We ran r²SCAN on HfZnAl in Imma and found that its dNN(Zn–Zn) is 2.58 angstrom, its dNN(Zn–Al) is 2.60 angstrom and its dNN(Hf–Al) is 3.03 angstrom.
We ran r²SCAN on Hf2MoSb in P4/mmm and found that its dNN(Hf–Hf) is 2.94 angstrom, its dNN(Hf–Mo) is 2.94 angstrom and its dNN(Hf–Sb) is 3.00 angstrom.
When Cs₂AgCmI₆ in Fm-3m is calculated with r2SCAN+rVV10, the dNN(Ag–I) is 2.98 angstrom, the Cm–I nearest-neighbor distance is 3.05 angstrom and the dNN(Cs–I) is 4.26 angstrom.
When La₃Mg₃Au₂In in P-62m is calculated with r²SCAN, the dNN(Mg–In) is 2.96 angstrom, the dNN(Mg–Au) is 2.97 angstrom and the dNN(La–Au) is 3.24 angstrom.
We ran r2SCAN+rVV10 on Cs₂AgGdCl₆ in Fm-3m and found that its dNN(Gd–Cl) is 2.65 angstrom, its dNN(Ag–Cl) is 2.69 angstrom and its dNN(Cs–Cl) is 3.78 angstrom.
We ran r²SCAN on Sr₂Ni₅Sn₄ in C2/m and found that its dNN(Ni–Ni) is 2.41 angstrom, its dNN(Ni–Sn) is 2.48 angstrom and its dNN(Sr–Ni) is 3.21 angstrom.
We ran r²SCAN on TiPdZn in P6₃/mmc and found that its dNN(Pd–Zn) is 2.55 angstrom and its dNN(Ti–Ti) is 2.62 angstrom.
When SmLuS₃ in Cmcm is calculated with r²SCAN, the dNN(Lu–S) is 2.61 angstrom and the dNN(Sm–S) is 2.75 angstrom.
When LiBaPuS₃ in P2₁/m is calculated with r2SCAN+rVV10, the dNN(Li–S) is 2.39 angstrom, the dNN(Pu–S) is 2.77 angstrom and the dNN(Ba–S) is 3.21 angstrom.
When Zr₃Ir₂Zn in Pmma is calculated with r²SCAN, the dNN(Zr–Ir) is 2.75 angstrom and the dNN(Zr–Zn) is 2.84 angstrom.
When Y3NS2 in Immm is calculated with r²SCAN, the dNN(Y–N) is 2.44 angstrom and the dNN(Y–S) is 2.71 angstrom.
When CaRhGe in P4/nmm is calculated with r²SCAN, the dNN(Rh–Ge) is 2.50 angstrom and the dNN(Ca–Rh) is 3.06 angstrom.
When HfPdCu in I4mm is calculated with r²SCAN, the dNN(Pd–Cu) is 2.76 angstrom and the dNN(Hf–Cu) is 2.77 angstrom.
We ran r²SCAN on KNa₄CuO₂Te in P4/mmm and found that its dNN(Cu–O) is 1.78 angstrom, its dNN(Na–O) is 2.40 angstrom, its dNN(K–O) is 2.62 angstrom and its dNN(Na–Te) is 3.33 angstrom.
When VNiRuGe in I-4m2 is calculated with r²SCAN, the dNN(Ni–Ge) is 2.59 angstrom, the dNN(V–Ni) is 2.59 angstrom and the dNN(V–Ru) is 2.59 angstrom.
When Ca2SbF in Cmce is calculated with r2SCAN+rVV10, the dNN(Ca–F) is 2.32 angstrom and the dNN(Ca–Sb) is 3.02 angstrom.